Calculated properties

- parallel-aligned WS₂ bilayer undergoing in-plane interlayer translation from AbA BcB to AbA CaC registry, out-of-plane pressure of 1 GPa, stacking labeled bottom to top, anions in uppercase: HSE06-D3(BJ) on r²SCAN+rVV10 geometries (remark: not checked against measurements) Δ(V_vac,top − V_vac,bottom) 124.7 mV, switchable vertical polarization in 2D (half the absolute difference in areal dipole density between the two states) 0.552 pC/m
- bilayer of α-In2Se3 (fourfold side down) sliding from AbBcA BaAcB to AbBcA CbBaC stacking, bottom-up stacking notation, uppercase anions: rev-vdW-DF2 (remark: not checked against measurements; rough, as the gap is nearly or fully closed; a layer's own planes slip at some shifts, so it may keep its form only by symmetry) Δ(V_vac,top − V_vac,bottom) -36.7 mV, switchable vertical polarization in 2D (half the absolute difference in areal dipole density between the two states) 0.162 pC/m
- antiparallel bilayer of HfS2 on H-MoTe2 sliding from AbA BaC to AbA CbA stacking, sites labeled bottom to top, uppercase for anions and lowercase for cations, strained to the same lattice parameter: DFT-LDA (remark: not checked against measurements; rough, as the gap is nearly or fully closed) Δ(V_vac,top − V_vac,bottom) -50.5 mV, switchable vertical polarization in 2D (half the absolute difference in areal dipole density between the two states) 0.223 pC/m, sliding barrier (out of AbA CbA stacking) 30.55 meV per unit cell, sliding barrier per area (out of AbA CbA stacking) 2.862 meV/Å², energy barrier along the sliding pathway from the AbA BaC-stacked structure 8.00 meV per unit cell, peak interlayer shear stress (out of AbA CbA stacking) 627 MPa